Within r2SCAN, Mg6SeTe5 (Cmmm) (+2.4% biaxial strain in the (001) plane) is found to have a calculated Eg^dir of 0.943 eV.

Within LDA, TaNbCo4 (F-43m) (spins ferromagnetic) is found to have a net magnetic moment μ of 0.00 Bohr magnetons per atom.

Within PBEsol, RhCuAl4 (I422, tetragonal) (remark: doubtful: the k-mesh, or the interpolation on it, may be too coarse) is found to have a D(E) averaged from about 0.2 eV below to about 0.2 eV above EF of 0.375 states/eV per atom.

Within PBE, ordered Sn0.75Si0.25 (P3m1, trigonal) (-1.5% strain applied along the [0001] axis) is found to have a D(E) averaged from about 0.2 eV below to about 0.2 eV above EF of 0.085 states/eV per atom, an E_strained − E_unstrained of 2.077 meV/atom and a uniaxial stress σ (positive in tension) of -1.393 GPa.